First-principles data

r²SCAN predicts that MoTlBr4 (#14) has a largest atomic magnetic moment of 2.13 μB, a magnetisation μ0M of 0.00 T and an E(lowest non-FM order) − E(FM) of -8 meV per magnetic atom.